DFT results

- c-In2O3, complex of a zinc-on-indium substitution and a hafnium-on-indium substitution, charge +1, spin 1/2, on the In site with 6 O at a mean 2.19 Å and the In site with 6 O at a mean 2.19 Å, about C1 symmetry, nucleus: In with 6 O at 2.12 to 2.26 Å, 2.26 Å from the atom with the most spin: PBEsol on HSE06 geometries (remark: a lower, rearranged state exists; the isotropic part lacks core polarization) isotropic part of the ¹¹⁵In hyperfine interaction -58.8 MHz, anisotropic ¹¹⁵In hyperfine interaction constant b (A∥ = a + 2b) 0.08 MHz